At the transition-state theory on rev-vdW-DF2//r2SCAN+rVV10 level, trichloro(cyclopentadienyl)hafnium adsorbed on a full inhibitor layer of acetic acid (bound by AcOH + OH* → C2H3O2* + H2O; 6.7 per nm²), less one molecule per cell, on OH-terminated amorphous HfO2 (6.7 OH nm⁻²) (lateral cell area 1.19 nm², under 10 Pa of gas) (remark: not checked against measurements; one patch of a glass that a learned potential made; with estimated vibrations) shows a log10(equilibrium coverage) of the molecularly adsorbed species at 250 °C, as a fraction of sites and with reactions neglected of -5.1.
At the transition-state theory on optB88-vdW//r2SCAN+rVV10 level, MoOCl4 adsorbed on a-SiO2 surface covered with fluorine at 4.1 atoms/nm² (lateral cell area 1.45 nm², under 10 Pa of gas) (remark: not checked against measurements; one patch of a glass that a learned potential made; the slab has a lower form) shows a log10(equilibrium coverage) of the molecularly adsorbed species at 250 °C, as a fraction of sites and with reactions neglected of -5.6.
According to transition-state theory on rev-vdW-DF2//r2SCAN+rVV10, Mo(C6H6)2 adsorbed on a full inhibitor layer of aniline (bound by aniline → C6H6N* + ½ H2; 2.7 per nm²) on bare W(110) (1.48 nm² cell, gas at 10 Pa) (remark: not checked against measurements; a structure isn't fully relaxed; with estimated vibrations) has a log10(equilibrium coverage) of the molecularly adsorbed species at 250 °C, as a fraction of sites and with reactions neglected of -6.9.
According to transition-state theory on rev-vdW-DF2//r2SCAN+rVV10, bis(ethylcyclopentadienyl)ruthenium adsorbed on a full inhibitor layer of butanethiol (bound by BuSH → C4H9S* + ½ H2; 5.9 per nm²), less one molecule per cell, on bare Cu(100) (1.01 nm² cell, gas at 10 Pa) (remark: not checked against measurements; crowded by its periodic images; the reference layer relaxed to a lower form; with estimated vibrations) has a log10(equilibrium coverage) of the molecularly adsorbed species at 250 °C, as a fraction of sites and with reactions neglected of -9.1.